Calculated properties

formula  functional  remark  log₁₀ of the rate coefficient in cm³ molecule⁻¹ s⁻¹ at 100 °C in the high-pressure limit  log₁₀ of the rate coefficient in cm³ molecule⁻¹ s⁻¹ at 200 °C in the high-pressure limit  log₁₀ of the rate coefficient in cm³ molecule⁻¹ s⁻¹ at 300 °C in the high-pressure limit  log₁₀ of the rate coefficient in cm³ molecule⁻¹ s⁻¹ at 400 °C in the high-pressure limit
abstraction In(CH3)3(g) + OH(g) → In(CH2)(CH3)2(g) + H2O(g)  transition-state theory with Eckart tunneling on PW6B95-D3(BJ)//ωB97X-D3(BJ)  in ωB97M-V at 300 °C it's limited by collisions, so only an upper bound; overstated, as the saddle lies below the reactants  -9.3  -9.2  -9.3  -9.5